DFT results

MgLu₂TiO₆ in R3̄, rhombohedral | PBEsol (remark: without LO-TO splitting) | highest optical phonon frequency at Γ: 708 cm⁻¹
Pd6Pt2In in Immm | vdW-DF-C09 | electronic DOS in a window of about ±0.4 eV centered on the Fermi energy: 1.080 states/eV per atom
Zr4InBi in Cmmm | r2SCAN | a-axis lattice constant: 5.306 Å | unit cell dimension b: 9.854 Å | lattice parameter c: 5.291 Å | volumetric mass density: 8.268 g/cm3 | mean nearest-neighbour distance: 3.098 Å | average nearest-neighbor distance around Zr (CN = 14): 3.323 Å
CrBr₂ (001) in P4₂/mnm, tetragonal, slab thickness = 9.4 Å | r²SCAN+rVV10 (remark: doubtful: the gap is so narrow that the bands may be crossed or inverted) | theoretical band gap: 0.14 eV
Ru₂Co₄Cu in P3m1, trigonal, aluminum on the cobalt site (site 6 of 8), doped with 4.17% aluminum | PBEsol | electronic DOS in a window of about ±0.4 eV centered on the Fermi energy: 1.046 states/eV per atom | spin polarization near EF: -27.99 % | total spin magnetic moment of the cell: 33.34 μB | largest local magnetic moment (spin contribution): 1.683 μB
Au₆Ag₂Ge in Cmmm, orthorhombic, neutral antisite gold on the silver sublattice, supercell of 27 atoms | r2SCAN | average outward displacement of the defect's nearest neighbors: 0.005 Å
YAlSi in I4₁md, tetragonal | r2SCAN | enthalpy of formation: -0.68 eV atom⁻¹
Ge₅Si (101̄0) in P6̄2m, hexagonal, H-terminated 11.9 Å slab | TM | valence band maximum below the vacuum level: 4.41 eV
Cd₃Zn₂SeTe₄ (100) in I4̄m2, tetragonal, slab thickness = 8.8 Å | r2SCAN | valence band maximum below the vacuum level: 5.47 eV
CsPSSe₂ (110) in Immm, orthorhombic, slab thickness = 5.7 Å | HSE06 | electron affinity (EA): 2.87 eV
KClF₂ (112̄0) in R3̄m, rhombohedral, slab thickness = 8.6 Å | SCAN+rVV10 | electron affinity (EA): 2.89 eV
Ru₆Pt in C2/m, monoclinic | PBEsol (remark: without LO-TO splitting) | highest optical phonon frequency at Γ: 221 cm⁻¹